Computed values

ωB97M-V//ωB97X-D3(BJ) gives gaseous iPr-fmd (name: the neutral radical of the N,N'-diisopropylformamidinato ligand) a weight of N-centered 2p orbitals in the relaxed anion's excess-electron orbital of 88 %, a weight of C-centered 2p orbitals in the relaxed anion's excess-electron orbital of 6 % and a root-mean-square (RMS) radius of the orbital occupied by the extra electron in the geometry-optimized anion of 1.8 angstrom.
ωB97M-V//ωB97X-D3(BJ) gives gaseous NCl (name: nitrogen monochloride) (remark: the ion is at best metastable) a weight of N-centered 2p orbitals in the relaxed anion's excess-electron orbital of 85 %, a weight of Cl-centered 3p orbitals in the relaxed anion's excess-electron orbital of 12 % and a root-mean-square (RMS) radius of the orbital occupied by the extra electron in the geometry-optimized anion of 1.4 angstrom.
ωB97M-V//ωB97X-D3(BJ) gives gaseous InMe3(NCMe) (name: (acetonitrile)trimethylindium) a weight of N-centered 2p orbitals in the relaxed anion's excess-electron orbital of 37 %, a weight of C-centered 2p orbitals in the relaxed anion's excess-electron orbital of 34 %, a weight of C-centered 2s orbitals in the relaxed anion's excess-electron orbital of 12 %, a weight of H-centered 1s orbitals in the relaxed anion's excess-electron orbital of 5 %, a proportion of the added electron's orbital lying outside the occupied shells of the free atoms at the optimized anion geometry of 10 % and a root-mean-square (RMS) radius of the orbital occupied by the extra electron in the geometry-optimized anion of 1.9 angstrom.